{"compound": "missing N atom near the interface of a SiO2 film on GaN(1-100)", "system": "1.7 Å into the GaN from interface 1, total charge +1, reaction: the N vacancy + H2 → 2 H on its cations", "method": "HSE06 + transition-state theory with a kT/h prefactor", "remark": "one path at one site in one model; may include a change elsewhere in the stack; not checked against measurements", "log10 of the ZPE-corrected reverse rate constant in s⁻¹ at 125 °C": -6.6, "log10 of the ZPE-corrected reverse rate constant in s⁻¹ at 400 °C": 1.6}
{"compound": "CuAu-type In0.5Ga0.5As", "system": "nearest-neighbor V_As–Te_As pair, ordered model with indium and gallium on alternate (001) planes (actual alloy mostly disordered), defect charge 0", "method": "r²SCAN", "In Bader charge (one atom, 1.1 Å from the defect center) [e]": 0.43, "2-atom average of the As net atomic charge (Bader) at 2.9 Å from the defect center [e]": -0.68, "In Bader charge (one atom, 2.9 Å from the defect center) [e]": 0.48, "Ga Bader charge (one atom, 3.7 Å from the defect center) [e]": 0.42, "Ga Bader charge (one atom, 3.8 Å from the defect center) [e]": 0.58, "In Bader charge (one atom, 4.0 Å from the defect center) [e]": 0.70}
{"compound": "reaction Ru(EtCp)(dmpd)* → Ru(EtCp)* + dmpd* on Ru(0001) precovered with 7.5 CO per nm²", "system": "1.59 nm² cell, dmpd: 2,4-dimethylpentadienyl", "method": "harmonic transition-state theory on optB88-vdW//rev-vdW-DF2", "remark": "the same calculation in rev-vdW-DF2 missed its lab check on clean surfaces' barriers; the barrier may be too high, as the path starts above the reactants' lowest state; any barrier to entering the layer is left out; DFT didn't follow the whole path; may be too fast, as any rise to the separated fragments isn't counted", "log10 of the probability of reaction per impinging gas molecule at 300 °C, provided the layer does not block it": -6.7}
{"compound": "rock-salt phase of Zn0.67Mg0.33O containing 8.33 at.% Li (cation basis) with a compensating O-site vacancy fraction of 4.17%", "system": "fully relaxed, single Zn28Mg16Li4O46 SQS", "method": "r2SCAN+rVV10", "effective coordination number of O": 5.8, "mean O bond length [Å]": 2.098}
{"compound": "a Si dangling bond (backed by three N) with added H near the interface of Si3N4 on the polar faces of GaN", "system": "1.0 Å into the amorphous Si3N4 from interface 2, the N face, (000-1), of GaN against Si3N4", "method": "r²SCAN", "remark": "one site in one model; shallow levels aren't counted; a lower structure may be missing; a form with H as a separate proton is probably lower", "stable charge state across the GaN band gap [e]": 0.00}
{"compound": "α-Al2O3", "system": "nearest-neighbor H_i–La_Al pair, charge 0, spin 1/2, about C1 symmetry, nucleus: Al with 6 O at 1.86 to 1.98 Å and 1 H at 1.90 Å, 1.9 Å from the atom with the most spin", "method": "r2SCAN on HSE06 geometries", "remark": "this charge is never the stable one; the isotropic part lacks core polarization", "²⁷Al isotropic hyperfine coupling constant [MHz]": -29.8, "²⁷Al dipolar hyperfine coupling b (A_∥ = a_iso + 2b) [MHz]": 3.07}
{"compound": "hydroxylated monoclinic HfO2(001), with 7.6 bridging OH per nm²", "system": "reaction O-H* + O-GaMe2* → (O)2GaMe* + CH4 (later ligand exchange; following O-H* + GaMe3 → O-GaMe2* + CH4; the grafted Ga is bonded to two O of the surface), lateral cell size 1.06 nm²", "method": "rev-vdW-DF2//r2SCAN+rVV10", "remark": "not checked against measurements", "ΔE (reaction, separated products, best site found) [eV]": -0.36}
{"compound": "O4 Si1 Zr1", "space_group": "I41/amd, No. 141", "system": "V_O defect, μ_tot(q = +2) = 0 μB, μ_tot(q = +1) = 1 μB", "method": "HSE06", "remark": "one charge is never the lowest (negative U); other motions may carry the capture; one vibration describes it poorly; such barriers missed their lab check, and real ones can be far lower", "electron capture barrier from Marcus theory (initial charge state +2) [eV]": 0.03}
{"compound": "(2×1) Si(100) with one hydrogen atom chemisorbed on each atom of the surface dimers", "system": "etch step I2(g) → I (held as an anion, near the surface but with no covalent bond to it) + I (on a further Si), with the surface's Si-Si parted, and Si-H formed (the first reaction of I2 near the Si-Si back bond of (*Si)SiI3; once the site has reacted with 2 HI), 1.18 nm² slab model", "method": "HSE06-D3(BJ)//r2SCAN+rVV10", "remark": "its k-points omit Γ, so the gap may be too wide", "computed energy gap E_g of the thin slab with its surface states prior to the reaction [eV]": 2.22, "HOMO level of the slab before the etch step (E_vac = 0) [eV]": -5.77, "position of the slab's lowest empty level prior to reaction, with the vacuum level set to zero [eV]": -3.55, "computed E_g of the thin slab with adsorbed products, surface states included [eV]": 1.51}
{"compound": "Si-Si oxidation in the Si(SiH3)2(OH)-SiH3 silicon cluster model by H2O2(aq)", "system": "with 4 extra water molecules treated explicitly, 1 mol L⁻¹ etchant, oxidation via a multistep mechanism", "method": "r2SCAN-D4/SMD//B3LYP-D4", "remark": "this method missed its lab check", "G(reactant complex) − G(separated reactants) at 25 °C [kJ/mol]": 14.9, "Gibbs free energy of the intermediate (adduct) relative to the separated reactants at 25 °C [kJ/mol]": 63.2, "TS2 free energy relative to the sum of the isolated reactants (Si-O forms as Si-Si and O-O break with H transfer, T = 25 °C) [kJ/mol]": 59.1, "G(product complex) − G(separated reactants) at 25 °C [kJ/mol]": -489.0}
{"compound": "CH2CNH on the Co/Si-terminated (110) surface of CoSi2", "method": "rev-vdW-DF2", "shortest adsorbate-to-substrate C–Co bond distance [Å]": 2.19, "shortest adsorbate-to-substrate C–Si bond distance [Å]": 1.87, "shortest adsorbate-to-substrate N–Si bond distance [Å]": 1.83, "maximum C–H bond distance in the adsorbate [Å]": 1.10, "d(C–C) in the adsorbate [Å]": 1.41, "d(C–N) in the adsorbate [Å]": 1.35}
{"compound": "a-Al2O3 on (-201)-oriented β-Ga2O3", "system": "O atom (bonded to 3 Al at 1.76 to 1.84 Å; 2.4 Å from the defect's centre; 1.0 Å into the amorphous Al2O3 from the interface) at an O vacancy (charge 0; 1.9 Å into the amorphous Al2O3 from the interface) in a stack", "method": "HSE06 ΔSCF", "remark": "atoms' shifts narrowly missed their lab check; one small model of the interface; the glass has partly ordered; includes this model's interface dipole", "O 1s binding-energy shift (ΔE_B) with respect to the average line in the β-Ga2O3 without the defect [eV]": -0.46}
{"compound": "amorphous In-Ga-Zn oxide (In:Ga:Zn = 5:1:6)", "system": "O atom (neighbours Ga at 1.85 Å (which has 4 O), Zn at 2.10 Å (4 O), Zn at 2.11 Å (4 O), In at 2.48 Å (6 O); 1.64 Å from the defect) at an O vacancy (charge +2; the missing O was bonded to 1 In, 1 Ga and 2 Zn; nearest metals Zn at 1.9 Å, Zn at 2.2 Å, Ga at 2.4 Å, In at 2.6 Å and Zn at 3.1 Å)", "method": "r²SCAN", "remark": "not checked against measurements; a learned potential made the glass; without the cell's charged background, about 0.2 eV higher per unit of positive charge; with the core hole its sign may differ", "initial-state O 1s binding energy relative to the average for oxygen in the defect-free film [eV]": 0.65, "O 1s binding energy shift in the initial-state approximation, relative to the same atom without the defect [eV]": 0.35}
{"compound": "amorphous In-Zn-O with In:Zn = 1:5", "system": "O atom (neighbours Zn at 1.97 Å (which has 4 O), Zn at 2.04 Å (4 O), Zn at 2.11 Å (4 O), In at 2.11 Å (5 O)), pristine, quenched model 2, 1 eV broadening, energies calibrated against the measured ZnO peak", "method": "LAK with a full core hole on r2SCAN geometries", "remark": "not checked against measurements; a learned potential made the glass", "O K-edge XAS peak cross-section (1st of 3 peaks) [Mb]": 1.02, "O K-edge XANES peak height (absolute cross section, 2nd of 3 peaks) [Mb]": 0.96, "O K-edge XAS peak height (absolute cross section, 3rd of 3 peaks) [Mb]": 0.44}
{"compound": "N-site Hf substitutional in a freestanding hexagonal BN sheet", "method": "rev-vdW-DF2", "remark": "the same atoms are lower as another defect; depends on the cell's size; not checked against measurements", "formation energy when neutral (from hcp Hf and N2 gas) [eV]": 10.26}
{"compound": "clean (10-10) facet of AlN", "system": "etch step *AlBr + HBr(g) → *AlBr-Br + H (on 1 N), where Br is shared with Al (HBr splitting its H-Br bond; once the site has reacted with 1 HBr), 0.93 nm² slab model", "method": "RPBE//r2SCAN+rVV10", "remark": "not checked against measurements", "pre-reaction adsorption energy (negative = favorable) [eV]": -0.37}
{"compound": "GaP (gallium phosphide)", "system": "nearest-neighbor V_P–Mg_Ga pair, -1 charge state, S = 1/2, symmetry close to Cs", "method": "DD-PBE0 on HSE06 geometries", "spin population summed over all Ga atoms [electrons]": 0.61, "spin population summed over all Mg atoms [electrons]": 0.05, "spin population summed over all P atoms [electrons]": 0.35}
{"compound": "amorphous Ga-Zn-O with Ga:Zn = 5:1", "system": "O atom (bonded to 2 Ga and 1 Zn; 3.31 Å from the defect) at an O vacancy holding one H (charge +1; as H on metal; the missing O was bonded to 2 Ga and 1 Zn; nearest metals Ga at 1.6 Å, Zn at 2.3 Å, Ga at 2.8 Å, Ga at 2.8 Å and Ga at 3.2 Å)", "method": "r²SCAN", "remark": "such values missed their lab check; a learned potential made the glass", "¹⁷O quadrupole coupling constant (C_Q) [MHz]": 5.88, "EFG asymmetry parameter η": 0.34}
{"compound": "amorphous In-Zn-O with In:Zn = 1:2", "system": "O atom (bonded to 3 In and 1 Zn at 2.05 to 2.28 Å), pristine, quenched model 6", "method": "LAK on r2SCAN geometries", "remark": "such values missed their lab check; a learned potential made the glass", "¹⁷O quadrupole coupling constant (C_Q) [MHz]": -2.59}
{"compound": "free pair of neutral lutetium atoms", "system": "lowest of the calculated electronic states", "method": "scalar-relativistic r2SCAN", "energy difference ΔE between the second-lowest and lowest electronic configurations found at a separation of 0.45 Å [eV]": 0.59, "energy difference ΔE between the second-lowest and lowest electronic configurations found at a separation of 0.7 Å [eV]": 0.84, "energy difference ΔE between the second-lowest and lowest electronic configurations found at a separation of 0.8 Å [eV]": 0.35, "energy difference ΔE between the second-lowest and lowest electronic configurations found at a separation of 0.9 Å [eV]": 0.32, "energy difference ΔE between the second-lowest and lowest electronic configurations found at a separation of 1.1 Å [eV]": 0.62, "energy difference ΔE between the second-lowest and lowest electronic configurations found at a separation of 1.2 Å [eV]": 0.01}
{"compound": "HfZrO4", "space_group": "Pc", "system": "W on Hf's site next to a vacancy of O, polar orthorhombic phase, Hf and Zr in alternate (001) planes, charge -1, spin 1/2, on the O site with 1 Hf and 2 Zr at a mean 2.11 Å, about C1 symmetry, nucleus: O with 2 Zr at 2.10 to 2.17 Å, 1 Hf at 2.18 Å and 1 W at 2.28 Å, 2.28 Å from the atom with the most spin", "method": "HSE06", "remark": "this charge is never the stable one; the ground state is unsure", "oxygen-17 hyperfine interaction tensor eigenvalue closest to zero [MHz]": -0.77, "¹⁷O A-tensor eigenvalue of intermediate magnitude [MHz]": 1.89, "oxygen-17 hyperfine interaction tensor eigenvalue farthest from zero [MHz]": -8.96, "core-polarization contribution to the ¹⁷O isotropic hyperfine coupling constant [MHz]": 1.01}
{"compound": "Pd3Be", "space_group": "Cmcm", "method": "LAK", "remark": "not checked against measurements", "combined area of the spin-up and spin-down Fermi surfaces [Å⁻²]": 25.7, "mean Fermi velocity v_F [×10⁵ m/s]": 7.51, "Fermi-level DOS per atom [states/(eV atom)]": 0.283}
{"compound": "fluorinated anatase TiO2(101), with 5.2 terminal F and 5.2 bridging F per nm², after adsorbing 0.9 HF per nm²", "system": "A = 1.16 nm² per surface cell", "method": "r2SCAN+rVV10", "surface-modification-induced change in vacuum level relative to the electrostatic potential at the slab center [eV]": -0.05}
{"compound": "complex of bromine with a Si dangling bond (back-bonded to 2 Si + 1 O) in the near-interface region of HfO2 on Si(001)", "system": "interface 1 (HfO2 on the upper Si(001) face), 0.5 Å into the Si", "method": "HSE06", "remark": "one site in one model; the site was built around H, so may be tight; a lower structure may be missing; the passivant also bonds to other atoms; not checked against measurements", "passivation reaction energy ΔE_r (products minus reactants, Br2 molecules as the atom reservoir, E_F at mid-gap of Si) [eV]": -1.78, "energy of the passivation reaction consuming HBr and liberating 1/2 H2, for a Fermi level in the middle of the Si gap (negative values exothermic) [eV]": -1.24}
{"compound": "amorphous gallium zinc oxide (2:1 Ga:Zn) with one O replaced by N", "method": "DD-PBE0", "remark": "a learned potential made the glass; not checked against measurements, and a related check on crystals missed; a single hole may be bound too weakly", "σ of ε(+1/0) over sites [eV]": 0.29, "σ of ε(0/-1) over sites [eV]": 0.39, "std. dev. among sites of the +1/0 transition energy level w.r.t. the VBM [eV]": 0.29, "std. dev. among sites of the 0/-1 transition energy level w.r.t. the VBM [eV]": 0.48}
{"compound": "ZnO (zinc oxide)", "system": "C_O defect, μ_tot(q = 0) = 2 μB, μ_tot(q = -1) = 1 μB", "method": "r2SCAN + one-dimensional multiphonon theory with HSE06 coupling", "remark": "the carrier changes its orbital on the way; one charge would lose its carrier to a band; from an extrapolated curve; other routes probably dominate; such values missed their lab check badly, and real capture can be far faster", "direct non-radiative multiphonon capture cross-section for holes at room temperature, defect initially in charge state -1 [cm²]": 1.6e-16}
{"compound": "amorphous In-Ga oxide (In:Ga = 2:1)", "system": "O atom (bonded to 2 In and 1 Ga; 3.02 Å from the defect) at interstitial H (charge +1; as a hydroxyl; nearest metals Ga at 2.6 Å, In at 2.7 Å, In at 2.8 Å, In at 2.8 Å and Ga at 3.1 Å)", "method": "HSE06 on r2SCAN geometries", "remark": "such values missed their lab check; a learned potential made the glass", "¹⁷O quadrupole coupling constant (C_Q) [MHz]": 3.27}
{"compound": "amorphous In-Ga-O with In:Ga = 1:2", "system": "O atom (neighbours Ga at 1.82 Å (which has 5 O), Ga at 1.89 Å (5 O), Ga at 2.04 Å (5 O)), pristine, quenched model 3, 1 eV broadening, energies calibrated against the measured ZnO peak", "method": "r2SCAN with half a core hole", "remark": "such values missed their lab check; a learned potential made the glass", "rising-edge energy at 0.25 Mb in the O K-edge absorption spectrum [eV]": 533.02, "O K-edge absorption centroid position in the 528–548 eV window [eV]": 539.35, "position of the 1st of 2 absorption peaks at the O K edge [eV]": 535.2, "O K-edge photoabsorption peak location (no. 2 of 2) [eV]": 537.9}
{"compound": "rutile GeO2", "system": "substitutional vanadium impurity at the Ge site, charge -1, spin 1, about D2h symmetry, nucleus: Ge with 6 O at 1.84 to 1.92 Å, 3.44 Å from the atom with the most spin, mean of 4 alike", "method": "HSE06", "C_Q(⁷³Ge) [MHz]": 24.5, "EFG asymmetry parameter η": 0.70, "Voronoi spin population of the atom [electrons]": 0.003, "s-orbital spin population in the atom's PAW sphere [electrons]": 0.002, "integrated p spin density inside the atomic PAW sphere [electrons]": 0.002}
{"compound": "In2O3 (amorphous)", "system": "O atom (bonded to 3 In at 2.04 to 2.18 Å), pristine, quenched model 7", "method": "LAK on r2SCAN geometries", "remark": "such values missed their lab check; a learned potential made the glass", "¹⁷O quadrupole coupling constant (C_Q) [MHz]": 4.02}
{"compound": "CH2-bridged OSG (SiCOH) with CH2 at 25% of the bridging sites (modeled as Si32C16O48H32)", "system": "reaction Si-C + CH3OH → Si-OCH3 + H-C of one molecule with one Si-C bond, one bond chosen as representative, 1.85 Å long, coordination 2 O + 2 C at the attacked Si and 2 H + 2 Si at the leaving C, angles to the bond at that C 109°, 109°, 110°", "method": "rev-vdW-DF2 on r2SCAN+rVV10 geometries", "remark": "barely checked against measurements; the glass is a bond-switching model; probably about 0.2 eV too low, to judge by coupled cluster on molecules", "E(TS) − E(free molecule) − E(empty glass) [eV]": 1.83, "activation energy relative to the molecule's lowest-energy state next to the bond [eV]": 1.91}
{"compound": "SiO2(101) (α-cristobalite, single SiOH: 4.9 nm⁻²)", "system": "C atom (bonded to 3 H and C; one of 6 alike) of intact adsorbed Al(iPr)3, coverage 0.61 × 10¹⁴ cm⁻²", "method": "PBEsol ΔSCF on r2SCAN+rVV10 geometries", "remark": "not checked against measurements", "core-level C 1s binding-energy shift (relative to C bonded to 3 H and C in gaseous Al(iPr)3, a mean over 6 such atoms) [eV]": -1.08}